{"compound": "monoclinic LaTaO4", "space_group": "P21/c", "system": "K substituting for La, 1 in 4", "method": "GGA-PBEsol", "M_tot per cell [μB]": 2, "maximum spin magnetic moment on a single atom [μB]": 0.380}
{"compound": "CoV", "space_group": "Pm-3m, #221", "method": "WC", "density of electronic states g(E) within roughly 0.2 eV on either side of the Fermi level [states/eV per atom]": 1.050, "mean magnitude of the group velocity on the Fermi surface [10⁵ m/s]": 2.582, "degree of spin polarisation around E_F [%]": 71.16, "maximum spin magnetic moment on a single atom [μB]": 1.216}